Calculated properties

Calculations on ZrTi2S (space group Pnma) with DFT (r2SCAN) yield a volume of 16.4 Å³/atom.
Calculations on tetragonal CuPd2Ti (space group P4/mmm) with DFT (r2SCAN) yield a volume of 14.3 Å³/atom.
With DFT (r2SCAN), we obtain for monoclinic CuCoZr4P2 (space group Pm) a states at the Fermi level of 0.53 per eV per atom.
With DFT (r2SCAN), we obtain for orthorhombic Cu2PdZr (space group Cmcm) a states at the Fermi level per eV per atom of its element (Zr 4d) of 0.81, a states at the Fermi level per eV per atom of its element (Pd 4d) of 0.14 and a states at the Fermi level per eV per atom of its element (Cu 3d) of 0.094.